Au substituting for Pd in La3Pd2Ni7 (space group C2/m) (1 in 6) was studied in r²SCAN, where its electronic DOS in a window of about ±0.4 eV centered on the Fermi energy equals 0.723 states/eV per atom. Within r²SCAN, an ordered PbS₀.₂Se₀.₆Te₀.₂(1 0 0) slab (space group I4mm) (film 8.7 angstroms in thickness) is found to have a theoretical bandgap of 1.20 eV. Within r²SCAN, a neutral Cd vacancy (site 4 of 5) in Cd5Hg3Se6Te2 (space group P1) (32-atom cell, from the pure elements) is found to have an energy of formation of 3.18 eV. Mn replacing Co (Mn_Co) (site 2 of 3) in CoFe (space group P3̄m1) (substituted fraction x = 1/18) was studied in r²SCAN, where its electronic DOS in a window of about ±0.4 eV centered on the Fermi energy equals 0.422 states/eV per atom, its spin polarisation of the electronic states near the Fermi level equals -42.45 %, its total spin magnetic moment of the cell equals 85.81 Bohr magnetons and its largest atomic spin magnetic moment equals 3.366 Bohr magnetons. a Ta₂PtPd₄(0 0 1) slab (space group C2/m) (film 12.6 angstroms in thickness) was studied in HSEsol+SOC, where its E_vac − EF equals 4.73 eV. P substituting for Te (site 2 of 2) in In4Te2SeS (space group R3m) (1 in 8) was studied in PBEsol+D3 (remark: doubtful: it includes the strain energy of another functional's geometry), where its substitution energy equals 1.03 eV. Within PET-OMAD-S (machine-learned potential), a CaLaAuZn(1 1 0) slab (space group F4̄3m) (film 7.7 angstroms in thickness) is found to have a surface energy per unit area of 0.71 J m⁻². Within HSE06, a neutral W vacancy defect (Va_W) in NbVW (space group Imma) (36-atom supercell, elemental reference states) (remark: doubtful: it includes the strain energy of another functional's geometry) is found to have an energy of formation of 4.21 eV. Within r2SCAN+D3(BJ)-ATM+SOC, a Ca₂CdBi₂(0 1 0) slab (space group Cmc2₁) (film 17.5 angstroms in thickness) (remark: doubtful: it includes the strain energy of another functional's geometry) is found to have a surface energy per unit area of 0.66 J m⁻². Ag₃GaAl₂ (space group Pmmn) was studied in r²SCAN, where its electronic DOS in a window of about ±0.4 eV centered on the Fermi energy equals 0.229 states/eV per atom. Within PBEsol, Ag substituting for Pt (14-fold site) in CaSc2Pt3 (space group P4/mmm) (1 in 12) (remark: doubtful) is found to have a substitution energy of 1.59 eV. Neutral P on the Ga site (P_Ga) in ordered In₀.₇₅Ga₀.₂₅P₀.₇₅Sb₀.₂₅ (space group Amm2) (32-atom supercell, elemental reference states) was studied in PBEsol, where its energy of formation equals 1.97 eV.